Calculated properties

Task: estimate the RPBE at r2SCAN's lattice result for C on O's site next to Y on Zr's site in HfZrO4 in Pc (polar orthorhombic phase, Hf and Zr in alternate (001) planes, charge +1, at a 3-fold site of O, C1 symmetry).
Answer: mean C–O distance (defect C to 2 O neighbours) 1.502 angstrom

Q: What does PBEsol at r2SCAN's lattice give for the C_Al–La_Al complex in corundum (aluminium oxide) (charge -1, C1 symmetry)?
A: The mean C–O distance (defect C to 2 O neighbours) is 1.361 angstrom.